formula, space group, theory, phonon contribution to the electrical resistivity at 300 K [μΩ·cm], electron mean free path due to electron-phonon scattering at 300 K [nm]
FeCo₄Ni₃, "R-3m, #166", "phonons alone in PBEsol, with the spins held in order, at 300 K", 2.34, 62.6
Fe₃Co₉Si₄, "Pm-3m, #221", "phonons alone in PBEsol, with the spins held in order, at 300 K", 9.41, 13.4